DFT results

| formula | space group | system | theory | remark | result |
|---|---|---|---|---|---|
| 4H-SiC | P63mc | O on C's site next to Ti on Si's site, 4H polytype, charge +1, spin 1/2, on the hexagonal site of C and the quasi-cubic site of Si, about Cs symmetry, nucleus: C with 3 Si at 1.83 to 1.85 Å and 1 Ti at 2.00 Å, 2.0 Å from the atom with the most spin, mean of 2 alike | HSE06 hybrid DFT | - | isotropic HFCC for ¹³C -10.7 MHz; b(¹³C) (where A∥ = a + 2b) 0.61 MHz; local spin population from Voronoi analysis -0.005 electrons; s-orbital spin population in the atom's PAW sphere -0.002 electrons; net p-electron spin within the atom's projector augmented-wave sphere -0.013 electrons |
| bilayer of SnSSe (S-Sn-Se from the bottom) on SnSSe (Se-Sn-S from the bottom) in AcB CaB stacking | - | sites lettered from the bottom, anions in capitals | rev-vdW-DF2 with spin-orbit coupling | not checked against measurements | valence-band maximum (VBM) at Γ vs. vacuum above the slab -6.031 eV; wavefunction weight on layer 1 from the bottom at the valence band edge Ev 1 %; wavefunction weight on layer 2 from the bottom at the valence band edge Ev 99 %; energy of the conduction band bottom at M with the top-side vacuum level set to zero -5.423 eV; CBM weight on layer 1 from the bottom 69 %; CBM weight on layer 2 from the bottom 31 % |
| amorphous In-Ga-Zn oxide (In:Ga:Zn = 1:3:6) | - | In atom (neighbours O at 2.06, 2.09, 2.10, 2.15 and 2.28 Å; nearest metal Zn at 2.66 Å; 4.02 Å from the defect) at an O vacancy with one H 2.8 Å away (charge 0; as H on metal; the missing O was bonded to 2 In, 1 Ga and 1 Zn; the metals nearest to the vacant site are In at 1.2 Å, Zn at 1.9 Å, Ga at 2.5 Å, In at 3.2 Å and Zn at 3.4 Å) | r2SCAN meta-GGA | a learned potential made the glass; it may ionize in a larger cell; this form is never the stable one in HSE06 | s-orbital spin population in the atom's PAW sphere 0.005 electrons; α minus β p-electron population in the atom's PAW sphere 0.001 electrons; d-orbital spin population in the atom's PAW sphere 0.001 electrons |
| F-terminated wurtzite ZnO(101̄0) with 11.9 F/nm² | - | ligand transfer F* + BCl3 → Cl* + BFCl2, which hands Cl to a top Zn atom (originally bonded to 4 F and 1 O; already with 1 Cl in place of as many F), 1.34 nm² cell | RPBE//r²SCAN+rVV10 | not checked against measurements; the surface is metastable, as it has a lower form | E_ads before reaction (negative = bound) 0.96 eV; ΔE (separated reactants → separated products) -0.84 eV; reaction energy before product desorption, relative to the separated reactants -0.42 eV; desorption energy of the gaseous reaction product -0.41 eV |
| V_O near the a-HfO₂/a-Al₂O₃ interface | - | 1.9 Å into the amorphous HfO2 from interface 1 | TASK | one site in one model; the defect moves or rebonds away from this site; a lower structure may be missing; the same calculation in HSE06 missed its lab check | thermodynamic transition level ε(+2/-2) relative to the valence band maximum of amorphous HfO₂ 4.25 eV |
| GaAlAs₂:C (P-4m2, 12.5% of Al sites, [C] = 1.4×10²¹ cm⁻³) | - | ordered alloy, periodic array of neutral dopants, at the undoped r2SCAN lattice, no spin-orbit coupling | r2SCAN meta-GGA | not checked against measurements | calculated mean energy of the in-gap dopant band (minority spin, VBM = 0) 1.24 eV; calculated bottom of the in-gap minority-spin impurity band, measured from the valence band maximum 0.69 eV; calculated E_top − E_VBM of the minority-spin in-gap impurity band 1.41 eV; minority-spin in-gap impurity band filling 34 %; degree of localisation on C of the minority-spin impurity band in the gap 20 %; proportion of the impurity-induced minority-spin gap states on the carbon atom's nearest neighbours 36 % |
| monoclinic HfO2 | P21/c | F on O's site next to Nb on Hf's site, charge -1, spin 1/2, on the O site with 3 Hf at a mean 2.08 Å, about C1 symmetry, nucleus: Hf with 7 O at 2.05 to 2.26 Å, 5.69 Å from the atom with the most spin | PBEsol on HSE06 geometries | this charge is never the stable one | local spin population from Voronoi analysis -0.004 electrons |
| galena (PbS) | Fm-3m | interstitial O, with the pure elements as reservoirs | rev-vdW-DF2 with HSE06 band edges | a lower state may be missing; not checked against measurements | defect formation enthalpy with the Fermi energy at midgap -0.78 eV; lowest-formation-energy charge state at midgap -2 e |
| ferroelectric Pca2_1 ZrO₂(001) film sandwiched between Ir(110) electrodes under short-circuit conditions | - | 8 cation planes thick, fcc Ir strained to fit the film, abrupt single-domain model, polarization counted from cubic fluorite, polarized from bottom to top, with one O moved from the film's outermost layer into the electrode at the top interface, one per 80 Å², neutral cell, planes counted from the interface that the polarization points away from | r²SCAN+rVV10 | not checked against measurements; an electrode reconstructed; the defect may be spread over several sites | band shift due to the defect at cation plane 7, relative to EF -0.02 eV; band shift due to the defect at cation plane 8, relative to EF 0.00 eV |
| C-type scandium(III) oxide | - | cobalt-for-scandium substitution, on the 8a site with 6 O neighbours at a mean 2.12 Å | HSE06 hybrid DFT | less sure for a partly filled d or f shell; a charge may not be stable; the host's gap may be too narrow; this method missed its lab check | (-/2-) charge transition level above the VBM 5.52 eV; (-/2-) charge transition level below the CBM 0.20 eV |
| association complex formed by RuF₅ and Al(C₂H₅)₃ in the gas phase before they exchange ligands to yield Ru(C₂H₅)F₄ and Al(C₂H₅)₂F | - | quartet | ωB97X-D3(BJ) | - | separation of the aluminum and fluorine atoms between which the reaction forms a bond 1.82 Å; Mayer bond order of the Al–F bond formed in the reaction 0.60 |
| PZT 50/50 | R3m | rhenium-for-titanium substitution | DD-RSH-CAM | spin-orbit coupling matters here, and is left out; less sure for a partly filled d or f shell | (3+/2+) charge transition level above the VBM 1.82 eV; (3+/2+) charge transition level below the CBM 2.60 eV |
| diffusion of the pair of substitutional P and a vacancy on Al sites in bulk L12 Al3Sc | - | - | GGA-PBEsol | not checked against measurements | migration energy barrier 1.14 eV |
| third transition state in the aqueous cleavage of the Si-O bond of Si(OSi(OH)3)F2-OSi(OH)3 (a cluster model of SiO2) by water (helped by H3PO4) | - | 3 further explicit waters, etchant at 1 mol/L, associative path; at this point: H transfer | ωB97M-V/SMD//B3LYP-D4 | - | Si(central)–O(leaving) Wiberg index 0.44; charge of the central Si in Knizia's intrinsic atomic orbital scheme 1.98 e; intrinsic atomic orbital (IAO) charge of the departing oxygen -0.93 e |
| bare Co(0001) | - | O atom (bonded to 3 Co of the surface; one of 2 alike) of the adsorbed product of the step O2 → O* + O* (O2 dissociates at its O-O bond), coverage 1.19 per nm² | RPBE ΔSCF on r²SCAN+rVV10 geometries | the product may have lower forms | O 1s BE (vs. EF, one-point calibration to experiment) 529.38 eV |
| subsurface B_i at the Si/Ti-terminated C54-TiSi₂(131) surface | - | axes a < b < c, 1.4 B atoms/nm², most stable site 2.15 to 4.3 Å deep | rev-vdW-DF2 | - | largest shift in a host atom's position 0.32 Å; elastic energy of the host crystal 1.08 eV |
| V_O near the a-La₂O₃/a-HfO₂ interface | - | 5.2 Å into the amorphous HfO2 from interface 2, at a site bonded to 3 Hf | HSE06 hybrid DFT | one site in one model; the glass itself may hold the carrier; not converged with the cell's size; this method missed its lab check | thermodynamic transition level ε(0/-1) relative to the valence band maximum of amorphous La₂O₃ 4.08 eV; E_CBM(a-La₂O₃) − ε(0/-1) 0.64 eV; thermodynamic transition level ε(0/-1) relative to the valence band maximum of amorphous HfO₂ 4.83 eV; E_CBM(a-HfO₂) − ε(0/-1) 0.73 eV |
| Si(100)-(2×1), with one F on each dimer atom | - | surface F atom (bonded to Si, and to Zr of the adsorbate; 0.1 Å above the adsorbate-free surface's top heavy atom) beside intact adsorbed Zr(NMe2)4, coverage 0.85 per nm² | r²SCAN+rVV10 | at best metastable, as a reacted form is lower | d(F–Si) 1.95 Å; F–Zr(ads) bond length 2.27 Å |
| N_2O≡Si• dangling bond with added F, near the Si₂N₂O/Si(001) interface | - | 3.5 Å into the amorphous Si2N2O from interface 1 | HSE06 hybrid DFT | one site in one model; shallow levels aren't counted; a lower structure may be missing | thermodynamically stable charge state across the entire band gap of Si 0.00 e |
| O_i near the a-HfO₂/a-InGaZnO₄ interface | - | 6.1 Å into the amorphous InGaZnO4 from interface 1, bonded to 1 In + 1 O + 1 Zn at charge 0, bonded to 3 Ga + 1 In at charge -2 | TASK | one site in one model; the glass itself may hold the carrier; the same calculation in HSE06 missed its lab check | thermodynamic transition level ε(0/-2) relative to the valence band maximum of amorphous InGaZnO₄ 0.76 eV |
| diffusion of the interstitial N along the coincidence interface of NiAl(110) with two sheets of graphene | - | matched at 9:20 surface cells, rotated by 30°, graphene strained by 0.8% and -1.2% | rev-vdW-DF2 | the same calculation in r2SCAN missed its lab check; an idealized interface | E_seg relative to the same defect in bulk NiAl (negative = bound) -1.54 eV |
| non-crystalline In-Zn oxide of metal composition In:Zn = 1:2 | - | O atom (bonded to 1 In and 3 Zn; 2.92 Å from the defect) at interstitial H (charge -1; as a hydroxyl; nearest metals Zn at 2.2 Å, In at 2.5 Å, Zn at 2.5 Å, Zn at 2.6 Å and Zn at 2.7 Å) | r2SCAN meta-GGA | not checked against measurements; a learned potential made the glass; it may ionize in a larger cell; metals trap two of the electrons, and in HSE06 such forms are almost never as stable as charge +1; includes a lasting rearrangement of the glass; without the cell's charged background, about 0.2 eV higher per unit of positive charge; with the core hole its sign may differ | initial-state O 1s binding energy relative to the average for oxygen in the defect-free film -0.09 eV; O 1s binding energy shift in the initial-state approximation, relative to the same atom without the defect -0.04 eV |
| Ru(PF₃)₅ on O/Ru(0001) at an O precoverage of 5.0 atoms/nm² | - | 1.59 nm² cell | RPBE//rev-vdW-DF2 | the same calculation in rev-vdW-DF2 missed its lab check on clean surfaces | binding energy to the surface (negative if bound) 0.43 eV; adsorption energy relative to that on the clean surface (positive = destabilized) 0.01 eV |
| tungsten | Im3̄m | atomic O adsorbate on the (110)-oriented surface, unreconstructed, with the step along [1-11], on the vicinal (5 4 -1) surface with terraces 11.6 Å wide, one O per 8.2 Å of step, with O at the step, bonded to 2 W of the terrace and 1 W of the step's edge | GGA-PBEsol | - | height h above the ideal (unrelaxed) step edge 1.14 Å; lateral offset from the unrelaxed step edge toward the lower terrace -1.73 Å; minimum O-W distance 2.04 Å |